Computed values

When MAX-phase V2GaC is calculated with PET-OMat-S (machine-learned potential), the volume is 12 Å³/atom.
When In3Al3P2As4 in P3m1 is calculated with rMS-RPBEl, the hole mass (harmonic mean over directions) is 0.175 m_e.